free-standing ZrO<sub>2</sub> slab (parent phase: monoclinic P21/c, orientation: (-111), cation layers: 5), adsorbate density 1 HCl/44 Å² on each face by r2SCAN on r2SCAN+rVV10 geometries (remark: not checked against measurements; sensitive to the arrangement of H) => size of the vacuum-level shift from one face to the other 0.00 eV